DFT results

## NaSiBO4 in P63, (12-30) surface
r2SCAN results
remark: perhaps lowered by a distortion
surface energy per unit area: 1.14 J/m²

## Co1 Fe1 Mn4 N4 in No. 65, (001) surface plane
r2SCAN results
surface energy per unit area: 0.92 J/m²

## Hf1 Ru3 in No. 221, (111) surface plane
r2SCAN results
surface energy per unit area: 2.25 J/m²

## P2 Se6 Ti1 in No. 43, (110) surface plane
r2SCAN results
surface energy per unit area: 0.17 J/m²

## B4 C1 Sc3 in No. 12, (112) surface plane
r2SCAN results
surface energy per unit area: 2.28 J/m²

## Al1 Be2 Cu1 Fe2 in No. 123, (001) surface plane
r2SCAN results
surface energy per unit area: 2.03 J/m²

## C3 Ta4 in No. 91, (001) surface plane
r2SCAN results
surface energy per unit area: 2.06 J/m²

## Cs2 Fe1 S4 V1 in No. 22, (001) surface plane
r²SCAN+rVV10 results
remark: perhaps lowered by a distortion
surface energy per unit area: 0.24 J/m²

## Cr3 Na1 Se5 in No. 63, (112) surface plane
r2SCAN results
surface energy per unit area: 0.51 J/m²

## Cr1 F7 O2 Tc2 in No. 15, (11-2) surface plane
r²SCAN+U results
surface energy per unit area: 1.06 J/m²

## CsCuHfS3 in P21/m, (10-1) surface
r2SCAN results
surface energy per unit area: 0.36 J/m²

## MgZr3N4 in I4/mmm, (001) surface
r2SCAN results
surface energy per unit area: 1.46 J/m²